Calculated properties

r2SCAN+rVV10 gives a surface Cl atom (bonded to Al of the adsorbate; 2.5 Å above the adsorbate-free surface's top heavy atom) beside reacted AlMeCl2 (split into AlCl3 (with Cl from the slab, with no bond to the surface) and CH3 (on Si)) on Cl/Si(100)-(2×1) (1 ML, one Cl per dimer atom) (surface concentration Γ = 0.85 nm⁻²) (remark: other products may be lower) a length of the Cl-Al bond to the adsorbed species of 2.08 Å.